According to DFT-PBEsol, Mn₂C [Pnnm, orthorhombic] (+1.6% uniaxial strain along [010], other dimensions held) has a density of states within about 0.2 eV of the Fermi level of 1.168 states/eV per atom, a spin polarisation near the Fermi level of 39.75 %, a largest spin moment on one atom of 1.660 μB, a magnetocrystalline anisotropy (positive for an easy axis) of -0.117 meV/atom, a magnetocrystalline anisotropy per volume (positive for an easy axis) of -1.982 MJ/m³ and an orbital moment of the most magnetic element of 0.006 μB. According to DFT-PBEsol, AgZn5 [P4/mmm] has a density of states within about 0.2 eV of the Fermi level of 0.270 states/eV per atom. According to DFT-r2SCAN, Heusler Co₂MnGa [Fm3̄m, cubic] (-2.4% uniaxial strain along [110]) has a density of states within about 0.2 eV of the Fermi level of 0.567 states/eV per atom, a mean Fermi velocity of 2.278 10⁵ m/s, a spin polarisation near the Fermi level of 32.22 % and a largest spin moment on one atom of 2.825 μB. In the lab, unstrained Co2MnGa (L21, Fm-3m) shows an ordered moment of 3 μB (for Mn). At the DFT-PBEsol level, Pt2Si3 [P63/mmc] (+3% biaxial strain in the (10-10) plane, other dimensions held) shows a density of states within about 0.2 eV of the Fermi level of 0.330 states/eV per atom, an energy relative to the unstrained cell of 33.41 meV/atom and a mean in-plane stress, positive in tension of 10.43 GPa. According to SCAN+rVV10, 1T-VSeS has a density of states within about 0.2 eV of the Fermi level of 0.785 states/eV per atom and a mean Fermi velocity of 2.881 10⁵ m/s. At the DFT-PBEsol level, W₂MoGa₂ [P4/mbm, tetragonal] (on the lattice of Ta2MoGa2) shows a density of states within about 0.2 eV of the Fermi level of 0.721 states/eV per atom. At the mBEEF level, Mn₄GaGe₃ [R3, rhombohedral] shows a density of states within about 0.2 eV of the Fermi level of 0.618 states/eV per atom, a spin polarisation near the Fermi level of -40.00 % and a largest spin moment on one atom of 2.925 μB. According to PBEsol+D3, Mg3Au2Zn [Cmmm] (remark: doubtful: the k-mesh, or the interpolation on it, may be too coarse) has a density of states within about 0.2 eV of the Fermi level of 0.268 states/eV per atom. At the optPBE-vdW level, In2SiSTe2 [P3m1] shows a density of states within about 0.2 eV of the Fermi level of 0.251 states/eV per atom. According to PBEsol+SOC, MnFe₅Ga₄ [P4/mmm, tetragonal] (+3.38% shear strain between [100] and [001]) has a density of states within about 0.2 eV of the Fermi level of 1.170 states/eV per atom, a largest spin moment on one atom of 2.101 μB and a largest orbital moment on one atom, in size of 0.044 μB. According to rev-vdW-DF2, NbMo₂S₃Se₃ [P3m1, trigonal] (+1% uniaxial strain along [1-100], other dimensions held) has a density of states within about 0.2 eV of the Fermi level of 0.319 states/eV per atom, an energy relative to the unstrained cell of 0.980 meV/atom and a uniaxial stress, positive in tension of 1.798 GPa. At the DFT-HSE06 level, AgCuIn₂ [P6̄m2, hexagonal] (on the lattice of PdCuIn2) shows a density of states within about 0.2 eV of the Fermi level of 0.239 states/eV per atom and a mean Fermi velocity of 12.19 10⁵ m/s. According to DFT (LDA), TaGeBi [P4/nmm] has a density of states within about 0.2 eV of the Fermi level of 0.355 states/eV per atom. According to DFT (LDA), Ga₄AlAsBi₄ [Imm2, orthorhombic] (on the lattice of Ga4AlAsSb4) has a density of states within about 0.2 eV of the Fermi level of 0.054 states/eV per atom. According to DFT-r2SCAN, Pt₃HgIn₂ [P4/mmm, tetragonal] (+4.5% biaxial strain in the (001) plane, other dimensions held) has a density of states within about 0.2 eV of the Fermi level of 0.440 states/eV per atom, an energy relative to the unstrained cell of 57.28 meV/atom and a mean in-plane stress, positive in tension of 9.883 GPa. At the PBEsol+SOC level, Y₂Pt₅Si₂ [P4/mmm, tetragonal] (remark: doubtful) shows a density of states within about 0.2 eV of the Fermi level of 0.385 states/eV per atom.